Formula & Space group & System & Method & Remark & Result & experiment \\
\hline
Ti$_2$Sn$_3$O$_{10}$ & P4$_2$/mnm & - & DFT (r2SCAN) & - & volume 11.4 Å³ per atom & - \\
Sr$_3$Ga$_4$O$_9$ & P$\bar{1}$ & - & QSGW & - & theoretical band gap 7.14 eV & - \\
SrSn3S4 & Pm & - & r2SCAN+rVV10 & - & binding energy of a hydrogen-like acceptor 7.9 meV; orbital radius of a hydrogen-like acceptor 28.9 Å; binding energy of a hydrogen-like donor 4.3 meV; orbital radius of a hydrogen-like donor 58.1 Å; static permittivity that screens a point charge 29.2 & - \\
(N3S4)(NO3) & P21/c & - & r2SCAN+rVV10 & - & energy of formation 0.14 eV per atom & - \\
Zn$_2$NCl & Pna2$_1$ & - & an optimally tuned hybrid (PBE-based, with a spin-orbit correction) & - & theoretical excess of the least direct gap over the band gap, by the optimally tuned hybrid 0.01 eV & - \\
Zr$_2$V$_2$FeCo & P2$_1$/m & - & DFT (r2SCAN) & - & net moment 0.00 μB per atom & - \\
CdAu2GeTe2Se2 & C2 & - & a search for surface states (r2SCAN+rVV10) & may differ on a face or cut of like energy & theoretical reach of empty surface states into the gap 0.00 eV; theoretical reach of filled surface states into the gap 0.10 eV; theoretical part of the gap that surface states fill 0.10 eV & - \\
SrNiF$_4$ & Cmc2$_1$ & - & hybrid DFT (HSE06) & - & theoretical band gap 6.42 eV & - \\
Cu$_2$MgSn$_3$S$_8$ & R$\bar{3}$m & NM calculation & DFT (r2SCAN) & - & density 4.46 g/cm³ & Cu2MgSn3S8 (cubic, Fd-3m): density 4.49 g/cm³ (powder, calculated from lattice parameters, X-ray) \\
GaTiTaO6 & P42nm & - & hybrid DFT (HSE06) & - & energy of formation -2.73 eV per atom & - \\
NaCaMgFeSi$_4$O$_{12}$ & C2 & - & a search for hops corrected in HSE06 (with a learned potential, which alone relaxed some or all structures) & - & migration barrier for interstitial Cu along the easiest path, by HSE06 1.14 eV & - \\
gadolinium orthoaluminate perovskite & - & - & DFT (r2SCAN) & - & shear modulus 123 GPa; Young's modulus 307 GPa & shear modulus 120 GPa (perovskite, isotropic aggregate value) \\
BaZn$_2$O$_3$ & Cmc2$_1$ & - & hybrid DFT (HSE06) & - & energy of formation -1.91 eV per atom & - \\
Ta2WGa2 & P4/mbm & - & DFT (r2SCAN) & - & density 14.32 g/cm³; cohesive energy 6.13 eV/atom; states at Fermi level 0.272 per eV per atom & - \\
Y$_3$Co$_2$B$_2$N$_3$ & I4/mmm & neutral nitrogen vacancy, N-rich regime & DFT (r2SCAN) & - & defect formation energy 3.40 eV & - \\
Y$_3$Ni$_7$Ge$_4$ & C2/m & - & DFT (r2SCAN) & - & density 7.58 g/cm³; energy above competing phases 43 meV/atom; cohesive energy 4.92 eV/atom; states at Fermi level 0.62 per eV per atom & - \\